Simulation summary

| Compound | Space group | Case | Method | Remark | Result |
|---|---|---|---|---|---|
| half-Heusler AuDyPb | - | conduction electrons | r²SCAN + SOC | The undoped crystal's own electrons and holes change the coefficient by 10 μV/K or more up to 10²⁰ per cm³ at 300 K, up to 10²⁰ at 600 K and up to 10²⁰ at 900 K, and the second set's often at heavier doping and lower temperature too. Those values hang on the overlap, and on giving electrons and holes the same relaxation time. r2SCAN can close a real gap. In the DFT code and without spin-orbit coupling, HSE06 gives these bands no gap | thermopower at 300 K for a doping level of 1e+18 cm⁻³ -40 μV/K; thermopower at 300 K for a doping level of 1e+19 cm⁻³ -44 μV/K; thermopower at 300 K for a doping level of 1e+20 cm⁻³ -67 μV/K; thermopower at 300 K for a doping level of 1e+21 cm⁻³ -38 μV/K |
| tetragonal double perovskite GaO$_6$SbSr$_2$ | - | conduction electrons | HSE06 + SOC | - | thermopower at 300 K for a doping level of 1e+18 cm⁻³ -334 μV/K; thermopower at 300 K for a doping level of 1e+19 cm⁻³ -152 μV/K; thermopower at 300 K for a doping level of 1e+20 cm⁻³ -41 μV/K |
| In2GeTe | I-42d | holes | r²SCAN + SOC | The undoped crystal's own electrons and holes change the coefficient by 10 μV/K or more up to 10¹⁸ per cm³ at 300 K, up to 10¹⁹ at 600 K and up to 10¹⁹ at 900 K, and the second set's often at heavier doping and lower temperature too. Those values, of which some even have their sign reversed, hang on the gap, and on giving electrons and holes the same relaxation time. r2SCAN usually makes a gap too narrow. HSE06 gives these bands a gap of 0.36 eV | thermopower at 300 K for a doping level of 1e+18 cm⁻³ 317 μV/K; thermopower at 300 K for a doping level of 1e+19 cm⁻³ 225 μV/K; thermopower at 300 K for a doping level of 1e+20 cm⁻³ 102 μV/K; thermopower at 300 K for a doping level of 1e+21 cm⁻³ 37 μV/K |
| Ge$_2$OS$_6$Sr$_2$Zn | #113 | conduction electrons | r²SCAN + SOC | - | thermopower at 300 K for a doping level of 1e+18 cm⁻³ -340 μV/K; thermopower at 300 K for a doping level of 1e+19 cm⁻³ -159 μV/K; thermopower at 300 K for a doping level of 1e+20 cm⁻³ -70 μV/K; thermopower at 300 K for a doping level of 1e+21 cm⁻³ -26 μV/K |
| AgInMg$_2$Se$_4$ | #121 | hole transport | HSE06 + SOC | - | thermopower at 300 K for a doping level of 1e+18 cm⁻³ 562 μV/K; thermopower at 300 K for a doping level of 1e+19 cm⁻³ 366 μV/K; thermopower at 300 K for a doping level of 1e+20 cm⁻³ 187 μV/K; thermopower at 300 K for a doping level of 1e+21 cm⁻³ 73 μV/K |
| TlAlSe2 | I4/mcm | electrons | HSE06 + SOC | - | thermopower at 300 K for a doping level of 1e+18 cm⁻³ -342 μV/K; thermopower at 300 K for a doping level of 1e+19 cm⁻³ -160 μV/K; thermopower at 300 K for a doping level of 1e+20 cm⁻³ -50 μV/K |
| Ba2GeS4 | P21/m | electrons | r²SCAN + SOC | - | thermopower at 300 K for a doping level of 1e+18 cm⁻³ -541 μV/K; thermopower at 300 K for a doping level of 1e+19 cm⁻³ -345 μV/K; thermopower at 300 K for a doping level of 1e+20 cm⁻³ -164 μV/K; thermopower at 300 K for a doping level of 1e+21 cm⁻³ -35 μV/K |
| K3NaW2O8 | C2/c | holes | HSE06 + SOC | The holes are so heavy that they may hop rather than move in bands, which the calculation assumes | thermopower at 300 K for a doping level of 1e+18 cm⁻³ 827 μV/K; thermopower at 300 K for a doping level of 1e+19 cm⁻³ 629 μV/K; thermopower at 300 K for a doping level of 1e+20 cm⁻³ 430 μV/K; thermopower at 300 K for a doping level of 1e+21 cm⁻³ 231 μV/K |
| NaP$_2$S$_6$Sb | #4 | conduction electrons | r²SCAN + SOC | - | thermopower at 300 K for a doping level of 1e+18 cm⁻³ -612 μV/K; thermopower at 300 K for a doping level of 1e+19 cm⁻³ -415 μV/K; thermopower at 300 K for a doping level of 1e+20 cm⁻³ -223 μV/K; thermopower at 300 K for a doping level of 1e+21 cm⁻³ -67 μV/K |
| Al$_2$CaGe$_2$ | #164 | conduction electrons | HSE06 + SOC | - | thermopower at 300 K for a doping level of 1e+18 cm⁻³ -65 μV/K; thermopower at 300 K for a doping level of 1e+19 cm⁻³ -71 μV/K; thermopower at 300 K for a doping level of 1e+20 cm⁻³ -82 μV/K; thermopower at 300 K for a doping level of 1e+21 cm⁻³ -28 μV/K |
| La$_3$N$_2$Sb | #59 | conduction electrons | r²SCAN + SOC | The undoped crystal's own electrons and holes change the coefficient by 10 μV/K or more up to 10¹⁸ per cm³ at 300 K, up to 10¹⁹ at 600 K and up to 10²⁰ at 900 K, and the second set's often at heavier doping and lower temperature too. Those values, of which some even have their sign reversed, hang on the gap, and on giving electrons and holes the same relaxation time. r2SCAN usually makes a gap too narrow. HSE06 gives these bands a gap of 0.25 eV | thermopower at 300 K for a doping level of 1e+18 cm⁻³ -248 μV/K; thermopower at 300 K for a doping level of 1e+19 cm⁻³ -174 μV/K; thermopower at 300 K for a doping level of 1e+20 cm⁻³ -54 μV/K |
| Cr$_2$K$_2$O$_8$Pb | #166 | hole transport | HSE06 + SOC | The holes are so heavy that they may hop rather than move in bands, which the calculation assumes | thermopower at 300 K for a doping level of 1e+18 cm⁻³ 793 μV/K; thermopower at 300 K for a doping level of 1e+19 cm⁻³ 595 μV/K; thermopower at 300 K for a doping level of 1e+20 cm⁻³ 396 μV/K; thermopower at 300 K for a doping level of 1e+21 cm⁻³ 194 μV/K |
| Ag$_2$F$_7$GaMg weberite | - | conduction electrons | r²SCAN + SOC | - | thermopower at 300 K for a doping level of 1e+18 cm⁻³ -414 μV/K; thermopower at 300 K for a doping level of 1e+19 cm⁻³ -222 μV/K; thermopower at 300 K for a doping level of 1e+20 cm⁻³ -74 μV/K |
| AsP$_3$ | #8 | conduction electrons | HSE06 + SOC | - | thermopower at 300 K for a doping level of 1e+18 cm⁻³ -490 μV/K; thermopower at 300 K for a doping level of 1e+19 cm⁻³ -297 μV/K; thermopower at 300 K for a doping level of 1e+20 cm⁻³ -133 μV/K; thermopower at 300 K for a doping level of 1e+21 cm⁻³ -41 μV/K |
| Ag$_2$CdO$_4$Si | #82 | conduction electrons | r²SCAN + SOC | The undoped crystal's own electrons and holes change the coefficient by 10 μV/K or more up to 10¹⁹ per cm³ at 600 K and up to 10¹⁹ at 900 K, and the second set's often at heavier doping and lower temperature too. Those values hang on the gap, and on giving electrons and holes the same relaxation time. r2SCAN usually makes a gap too narrow. HSE06 gives these bands a gap of 1.24 eV | thermopower at 300 K for a doping level of 1e+18 cm⁻³ -350 μV/K; thermopower at 300 K for a doping level of 1e+19 cm⁻³ -172 μV/K; thermopower at 300 K for a doping level of 1e+20 cm⁻³ -50 μV/K |
| ReO3-type tungstia | - | hole transport | HSE06 + SOC | - | thermopower at 300 K for a doping level of 1e+18 cm⁻³ 765 μV/K; thermopower at 300 K for a doping level of 1e+19 cm⁻³ 566 μV/K; thermopower at 300 K for a doping level of 1e+20 cm⁻³ 368 μV/K; thermopower at 300 K for a doping level of 1e+21 cm⁻³ 170 μV/K |
| CdHgTe$_2$ | #156 | conduction electrons | HSE06 + SOC | - | thermopower at 300 K for a doping level of 1e+18 cm⁻³ -119 μV/K; thermopower at 300 K for a doping level of 1e+19 cm⁻³ -40 μV/K |
| orthorhombic silicon(IV) sulfide | - | hole transport | HSE06 + SOC | - | thermopower at 300 K for a doping level of 1e+18 cm⁻³ 636 μV/K; thermopower at 300 K for a doping level of 1e+19 cm⁻³ 438 μV/K; thermopower at 300 K for a doping level of 1e+20 cm⁻³ 245 μV/K; thermopower at 300 K for a doping level of 1e+21 cm⁻³ 76 μV/K |
| Ba$_2$N$_8$Si$_5$ | #31 | conduction electrons | HSE06 + SOC | - | thermopower at 300 K for a doping level of 1e+18 cm⁻³ -587 μV/K; thermopower at 300 K for a doping level of 1e+19 cm⁻³ -389 μV/K; thermopower at 300 K for a doping level of 1e+20 cm⁻³ -194 μV/K; thermopower at 300 K for a doping level of 1e+21 cm⁻³ -47 μV/K |
| silicon(IV) oxide | #180 | hole transport | HSE06 + SOC | - | thermopower at 300 K for a doping level of 1e+18 cm⁻³ 782 μV/K; thermopower at 300 K for a doping level of 1e+19 cm⁻³ 583 μV/K; thermopower at 300 K for a doping level of 1e+20 cm⁻³ 387 μV/K; thermopower at 300 K for a doping level of 1e+21 cm⁻³ 200 μV/K |
| InO$_8$P$_2$Ta | #12 | conduction electrons | HSE06 + SOC | - | thermopower at 300 K for a doping level of 1e+18 cm⁻³ -604 μV/K; thermopower at 300 K for a doping level of 1e+19 cm⁻³ -407 μV/K; thermopower at 300 K for a doping level of 1e+20 cm⁻³ -223 μV/K; thermopower at 300 K for a doping level of 1e+21 cm⁻³ -84 μV/K |
| PuBr3-type dysprosium trichloride | - | conduction electrons | hybrid DFT (HSE06) | - | thermopower at 300 K for a doping level of 1e+18 cm⁻³ -506 μV/K; thermopower at 300 K for a doping level of 1e+19 cm⁻³ -310 μV/K; thermopower at 300 K for a doping level of 1e+20 cm⁻³ -133 μV/K; thermopower at 300 K for a doping level of 1e+21 cm⁻³ -35 μV/K |
| C$_6$H$_4$N$_{10}$S$_2$Zn | #15 | hole transport | r²SCAN + SOC | The undoped crystal's own electrons and holes change the coefficient by 10 μV/K or more up to 10¹⁸ per cm³ at 900 K, and the second set's often at heavier doping and lower temperature too. Those values hang on the gap, and on giving electrons and holes the same relaxation time. r2SCAN usually makes a gap too narrow. HSE06 gives these bands a gap of 2.39 eV; The holes are so heavy that they may hop rather than move in bands, which the calculation assumes | thermopower at 300 K for a doping level of 1e+18 cm⁻³ 726 μV/K; thermopower at 300 K for a doping level of 1e+19 cm⁻³ 528 μV/K; thermopower at 300 K for a doping level of 1e+20 cm⁻³ 330 μV/K; thermopower at 300 K for a doping level of 1e+21 cm⁻³ 138 μV/K |
| α-aluminum(III) oxide | #167 | hole transport | r²SCAN + SOC | - | thermopower at 300 K for a doping level of 1e+18 cm⁻³ 749 μV/K; thermopower at 300 K for a doping level of 1e+19 cm⁻³ 551 μV/K; thermopower at 300 K for a doping level of 1e+20 cm⁻³ 358 μV/K; thermopower at 300 K for a doping level of 1e+21 cm⁻³ 183 μV/K |
| AuNaO$_8$S$_2$ | #14 | conduction electrons | HSE06 + SOC | The electrons are so heavy that they may hop rather than move in bands, which the calculation assumes | thermopower at 300 K for a doping level of 1e+18 cm⁻³ -838 μV/K; thermopower at 300 K for a doping level of 1e+19 cm⁻³ -639 μV/K; thermopower at 300 K for a doping level of 1e+20 cm⁻³ -440 μV/K; thermopower at 300 K for a doping level of 1e+21 cm⁻³ -238 μV/K |
| alpha-Ce(SO$_4$)$_2$·4H$_2$O | - | conduction electrons | HSE06 + SOC | The electrons are so heavy that they may hop rather than move in bands, which the calculation assumes | thermopower at 300 K for a doping level of 1e+18 cm⁻³ -895 μV/K; thermopower at 300 K for a doping level of 1e+19 cm⁻³ -697 μV/K; thermopower at 300 K for a doping level of 1e+20 cm⁻³ -499 μV/K; thermopower at 300 K for a doping level of 1e+21 cm⁻³ -300 μV/K |
| orthorhombic lithium tetrahydridoborate | - | hole transport | r²SCAN + SOC | - | thermopower at 300 K for a doping level of 1e+18 cm⁻³ 653 μV/K; thermopower at 300 K for a doping level of 1e+19 cm⁻³ 456 μV/K; thermopower at 300 K for a doping level of 1e+20 cm⁻³ 271 μV/K; thermopower at 300 K for a doping level of 1e+21 cm⁻³ 153 μV/K |
| dicesium uranyl tetrabromide | #14 | conduction electrons | HSE06 + SOC | The electrons are so heavy that they may hop rather than move in bands, which the calculation assumes | thermopower at 300 K for a doping level of 1e+18 cm⁻³ -755 μV/K; thermopower at 300 K for a doping level of 1e+19 cm⁻³ -557 μV/K; thermopower at 300 K for a doping level of 1e+20 cm⁻³ -357 μV/K; thermopower at 300 K for a doping level of 1e+21 cm⁻³ -148 μV/K |
| MgCdSe2 | Cm | electrons | r²SCAN + SOC | - | thermopower at 300 K for a doping level of 1e+18 cm⁻³ -270 μV/K; thermopower at 300 K for a doping level of 1e+19 cm⁻³ -104 μV/K; thermopower at 300 K for a doping level of 1e+20 cm⁻³ -27 μV/K |
| Ba2HfTiO6 | P4mm | holes | HSE06 + SOC | - | thermopower at 300 K for a doping level of 1e+18 cm⁻³ 639 μV/K; thermopower at 300 K for a doping level of 1e+19 cm⁻³ 442 μV/K; thermopower at 300 K for a doping level of 1e+20 cm⁻³ 248 μV/K; thermopower at 300 K for a doping level of 1e+21 cm⁻³ 75 μV/K |
| Cu2GaAlTe4 | I-42m | holes | r²SCAN + SOC | The undoped crystal's own electrons and holes change the coefficient by 10 μV/K or more up to 10¹⁸ per cm³ at 600 K and up to 10¹⁹ at 900 K, and the second set's often at heavier doping and lower temperature too. Those values, of which some even have their sign reversed, hang on the gap, and on giving electrons and holes the same relaxation time. r2SCAN usually makes a gap too narrow. HSE06 gives these bands a gap of 0.88 eV | thermopower at 300 K for a doping level of 1e+18 cm⁻³ 418 μV/K; thermopower at 300 K for a doping level of 1e+19 cm⁻³ 240 μV/K; thermopower at 300 K for a doping level of 1e+20 cm⁻³ 101 μV/K; thermopower at 300 K for a doping level of 1e+21 cm⁻³ 36 μV/K |
| BaH$_2$O$_4$Sn$_2$ | #11 | hole transport | r²SCAN + SOC | - | thermopower at 300 K for a doping level of 1e+18 cm⁻³ 602 μV/K; thermopower at 300 K for a doping level of 1e+19 cm⁻³ 404 μV/K; thermopower at 300 K for a doping level of 1e+20 cm⁻³ 211 μV/K; thermopower at 300 K for a doping level of 1e+21 cm⁻³ 57 μV/K |